DFT results

crystal, space group, case, functional, remark, result
InGaZnO4 quenched into the amorphous state at 3 K ps⁻¹, -, "O atom (bonded to 1 In, 1 Ga and 2 Zn; to 1 In, 1 Ga and 1 Zn without the defect; 3.80 Å from the defect) at an O vacancy (charge 0; the missing O was bonded to 1 In and 2 Ga; nearest metals Ga at 1.7 Å, In at 1.9 Å, Ga at 2.4 Å, In at 3.3 Å and Ga at 3.4 Å)", HSE06 on r²SCAN geometries, such values missed their lab check; a learned potential made the glass, ¹⁷O QCC (C_Q) -2.34 MHz
hydroxylated low-cristobalite SiO2(101) with 4.9 non-geminal silanols per nm², -, "etch step (*O)2SiF2 + HF(g) → (*O)SiF3 + *OH (HF breaking the Si-O back bond; once the site has reacted with 1 HF), surface unit cell of 1.63 nm²", HSE06-D3(BJ)//r²SCAN+rVV10, r2SCAN+rVV10 missed its lab check on barriers; a higher saddle may lie on the way, intrinsic activation energy (relative to the adsorbed reactant) 1.48 eV; saddle-point energy relative to the separated reactants 0.86 eV; barrier height for the reverse reaction 1.05 eV
Cu(111) with adsorbed SiCl2, -, -, detailed balance with unit sticking on r²SCAN+rVV10//rev-vdW-DF2, the same calculation in rev-vdW-DF2 missed its lab check on binding energies, log10 of the rate constant for desorption in s⁻¹ at 200 °C -8.1; log10 of the rate constant for desorption in s⁻¹ at 300 °C -3.9; log10 of the rate constant for desorption in s⁻¹ at 400 °C -1.0
vitreous Si2N2O, -, "reaction Si-N + NH3 → Si-NH2 + H-N of one molecule with one Si-N bond, at one 1.69 Å bond picked as typical, with the attacked Si bonded to 1 O and 3 N, and the leaving N to 3 Si at angles of 90° and 156° to the bond, before the molecule comes", r²SCAN+rVV10, a learned potential made the glass, Bader atomic charge Q of the attacked silicon centre 3.15 e; QTAIM charge of the leaving N atom -2.32 e
gaseous ReO(NMe2), -, name: (dimethylamido)oxorhenium, ωB97M-V//ωB97X-D3(BJ), -, Re 5d weight in the excess-electron MO of the relaxed anion 95 %; r.m.s. radius of the attached electron's orbital in the geometry-optimised anion 1.3 Å
zircon-type HfSiO4, -, "P incorporated on the Si sublattice next to the H interstitial, charge 0, Cs symmetry, local vibrational mode: the 6th highest of 6, in a phonon gap", r2SCAN, -, mode kinetic energy fraction on O at 1.63 Å from the defect's P 0.42; mode kinetic energy fraction on O at 1.67 Å from the defect's P 0.25; fraction of the mode's kinetic energy localized on the defect's P atom 0.15; proportion of the vibrational mode's kinetic energy carried by an O neighbour 1.61 Å away from the P of the defect (greater share of 2 such neighbours) 0.03; proportion of the vibrational mode's kinetic energy carried by an O neighbour 1.61 Å away from the P of the defect (lesser share of 2 such neighbours) 0.03
otherwise H-terminated Si(001)-(2×1), -, "reaction GeH2* → Ge* + H2(g) (elimination from an adsorbed fragment; the group's H leaves with one of its own H atoms) bridging the two atoms of one dimer (Si and Si), surface cell area 2.36 nm²", rev-vdW-DF2//r²SCAN+rVV10, not checked against measurements, reaction energy ΔE_r to the isolated products 0.66 eV
wurtzite AlN containing 8.33 at.% lanthanum relative to total cations, -, "film orientation (0001), +3% biaxial strain, single quasi-random Al44La4N48 supercell, mono-domain", LDA, the same calculation in r2SCAN+rVV10 missed its lab check, "piezoelectric strain coefficient d33,f of a clamped thin film, normal to the film plane 9.64 pm/V"
initially unpassivated RuAl(110) with hydrogen adsorbed to an areal density of 8.0 atoms/nm², -, "reaction 1/2 H2(g) → H(surface), surface unit cell of 1.00 nm²", RPBE//r²SCAN+rVV10, r2SCAN+rVV10 missed its lab check; r2SCAN+rVV10's magnetism here may be an artefact, average ΔE of reaction over the coverage range from zero to the present coverage -0.58 eV; average reaction energy from 4.0 per nm² to this coverage -0.61 eV
Al, Fm-3m, "jump of one solute Ga atom into a neighboring Al vacancy, 2.83 Å hop along (0, 0.5, 0.5) in fractional coordinates", RPBE + a wind-force scattering model, the same calculation in r2SCAN missed its lab check, "electron-wind parameter K = ρZ_wind for I ∥ jump vector, counted negative when the wind drives the atom along the electron flow -149 μΩ·cm"
monoclinic HfO2, P21/c, "C on O's site next to Lu on Hf's site, charge 0, at a 3-fold site of O, C1 symmetry, local vibrational mode: the only one", r2SCAN, "its lab check passed, but had no case like this", change in harmonic wavenumber when the defect's carbon-12 atom is replaced by carbon-13 -24.6 cm^-1; harmonic isotopic shift on replacing ¹⁶O with ¹⁸O at a site 1.48 Å from the defect's C -9.0 cm^-1
scission of CH3CHC* into CH2CHC* and H* on the (011) face of IrSi terminated by Si (axes b < a < c), -, -, optB88-vdW//rev-vdW-DF2, not checked against measurements, reaction energy for separately adsorbed reactants and products 0.02 eV
Ga dangling bond (backed by two As and one O) with added Cl near the interface of Al2O3 on cation-terminated In0.5Ga0.5As(001), -, "0.4 Å into In0.5Ga0.5As from interface 1 (cation-terminated top (001) face of In0.5Ga0.5As, in contact with Al2O3)", HISS, "one site in one model; the site was built around H, so may be tight; a lower structure may be missing; not checked against measurements", "passivation reaction energy relative to Cl2 molecules, with the Fermi level at In0.5Ga0.5As midgap (negative if exothermic) -2.19 eV; passivation reaction energy (negative if exothermic) from HCl, releasing 1/2 H2 (Fermi level at mid-gap of In0.5Ga0.5As) -1.18 eV"
intermetallic Y11Ni4In9, Cmmm, "geometry optimized at the r²SCAN level, axis convention c < a < b", r²SCAN + SOC + Boltzmann transport with a constant relaxation time, the same calculation in r2SCAN missed its lab check on Hall coefficients for a constant mean free path; the mean Hall coefficient's sign depends on the scattering that is assumed; so anisotropic that a polycrystal's value can lie far from the mean, ordinary Hall effect (OHE) coefficient in a weak a-axis magnetic field at 295 K (negative for electrons) -3.96 ×10⁻¹⁰ m³/C; ordinary Hall effect (OHE) coefficient in a weak b-axis magnetic field at 295 K (negative for electrons) -4.65 ×10⁻¹⁰ m³/C; ordinary part of the weak-field Hall coefficient at 295 K for H//c (R_H < 0 if electron-like) 5.71 ×10⁻¹⁰ m³/C; direction-averaged ordinary low-field Hall coefficient R_H at 295 K (negative for electrons) -0.967 ×10⁻¹⁰ m³/C
the gas-phase dissociation TaCl3(NH2)⁺ → TaCl2(NH2) + Cl⁺, -, -, ωB97M-V//ωB97X-D3(BJ), not checked against measurements; a ground state's spin is unsure; spin-contaminated, dissociation energy at 0 K 10.59 eV
beta-Si3N4, P63/m, "Si on N's site next to a vacancy of N, charge +2, on the N site with 3 Si at 1.73 to 1.74 Å and the N site with 3 Si at 1.73 Å, atom: Si with 4 N at 1.68 to 1.94 Å, 2.6 Å from the defect", r2SCAN, leaves out electrons in basins with no nucleus, QTAIM atomic charge of Si in the ground state 3.05 e; change in Si Bader charge relative to the perfect crystal -0.03 e
the gas-phase dissociative electron attachment e⁻ + AuCl(CNMe) → AuCl + CNMe⁻ (as loosely held pieces), -, CNMe: methyl isocyanide, PBE0-D3(BJ)//ωB97X-D3(BJ), not checked against measurements, reaction threshold energy from thermochemistry at 0 K 3.26 eV
intermetallic LiIr, P-6m2, cell and coordinates from the r²SCAN meta-GGA, PBEsol + Boltzmann transport with a constant mean free path, "the same calculation in r2SCAN missed its lab check; so anisotropic that a polycrystal's value can lie far from the mean; numerically unsure, as it hardly conducts in one direction", ordinary Hall effect (OHE) coefficient in a weak a-axis magnetic field at 295 K (negative for electrons) 1.10 ×10⁻¹⁰ m³/C; ordinary part of the weak-field Hall coefficient at 295 K for H//c (R_H < 0 if electron-like) 1.09 ×10⁻¹⁰ m³/C; direction-averaged ordinary low-field Hall coefficient R_H at 295 K (negative for electrons) 1.10 ×10⁻¹⁰ m³/C
C at the Σ7 (21-30)[0001] symmetric tilt grain boundary in hcp Ru, -, "interstitial, 3.28 solute atoms per nm²", r2SCAN, -, nearest-neighbor C-Ru distance (shortest) 1.96 Å; net atomic charge of the C solute from Bader analysis -0.87 e; change in grain boundary normal expansion with respect to the clean boundary 0.15 Å
the reaction Si2H6* → SiH3SiH2* + H* on Mo(110) precovered with 10.7 O per nm², -, 1.12 nm² cell, RPBE//rev-vdW-DF2, "the layer rearranges into a lower form than its reference; the layer rearranges into a higher form than its reference, and a lower one may exist; an adsorbed state may be short-lived; the layer has a lower arrangement that the search missed; the barrier may be too low, as DFT didn't follow the whole path", reverse reaction barrier with respect to separately adsorbed products 1.45 eV
180° DW on (10-10) in wurtzite-type Al0.833Mg0.083Zr0.083N, -, "zigzag-type IDB*, one random solid-solution snapshot, N = 216 sites", r²SCAN+rVV10, not checked against measurements; the path didn't fully converge, mean energy barrier for one-step propagation of a planar domain wall 354 mJ/m²
aqueous-phase scission of the germanium–tin bond in Ge(OH)3-SnH3 (a molecular model for GeSn) by the F⁻ ion, -, "explicit solvation by 3 further H2O, 1 mol dm⁻³ etchant, associative mechanism as an alternative to the lowest route found", ωB97M-V/SMD//B3LYP-D4, this method missed its lab check, "ΔG‡(25 °C, largest rise from reactants or any earlier minimum) 129.8 kJ/mol"
amorphous In_3Hf_1Zn_2O_x, -, -, r2SCAN, a learned potential made the glass; not checked against measurements, mean CN(O) 3.74
intermetallic Ba2Pd, Pnma, "r2SCAN cell and atomic positions, with c > a > b", LAK + Boltzmann transport with a constant mean free path, not checked against measurements, "transverse orbital magnetoresistance ratio averaged over three axes for field times mean free path of 100 T nm 2.9 %; transverse orbital magnetoresistance ratio averaged over three axes for field times mean free path of 1000 T nm 64 %; orbital contribution to the longitudinal magnetoresistance at Bλ = 100 T nm, averaged over x, y and z 1.3 %; orbital contribution to the longitudinal magnetoresistance at Bλ = 1000 T nm, averaged over x, y and z 26 %"